Computed values

Formula	Space group	Method	Result
C12H12N2O2S	P-1	r²SCAN+rVV10	stiffness matrix element C11 17.7 GPa; stiffness matrix element C12 4.5 GPa; stiffness matrix element C13 8.9 GPa; stiffness matrix element C22 31.0 GPa; stiffness matrix element C23 7.2 GPa; stiffness matrix element C33 34.2 GPa
BaMgAu2Ga2 intermetallic	P-3m1	r2SCAN meta-GGA	g(E_F) 0.37 per eV per atom
La14YSc intermetallic	P4/mmm	r2SCAN meta-GGA	average partial charge on lanthanum by Bader partitioning -0.01 e; average partial charge on yttrium by Bader partitioning 0.21 e; average partial charge on scandium by Bader partitioning -0.03 e
ScRhF6	R-3	r2SCAN meta-GGA	average electron effective mass 1.90 m_0
C13H19ClGeN2	P-1	r²SCAN+rVV10	electric field gradient V_zz at Ge -22.8 ×10²¹ V/m²; asymmetry parameter of the electric field gradient at Ge 0.23; modulus of the germanium nuclear quadrupole coupling e²Qq/h 108 MHz; highest NQR transition frequency for Ge 18.0 MHz; electric field gradient V_zz at Cl 12.9 ×10²¹ V/m²; asymmetry parameter of the electric field gradient at Cl 0.18
C8H12ClN3O	P-1	r²SCAN+rVV10	electron mass 10° off the a-axis 3.0 m_0; effective mass of electrons at an angle of 2° to [011] 14 m_0; effective mass of electrons at an angle of 23° to [01−1] 17 m_0
palladium gold selenide (Pd2AuSe3)	P-3m1	r2SCAN meta-GGA	σ_abs/V for a small spherical nanoparticle in water at λ = 400–700 nm 14 μm²/μm³; σ_abs/V for a small spherical nanoparticle in water at λ = 700–1350 nm 4.1 μm²/μm³
FeNi4Zn	C2/m	r2SCAN meta-GGA	saturation magnetic polarisation J_s 0.86 T; DOS spin polarization at E_F -61 %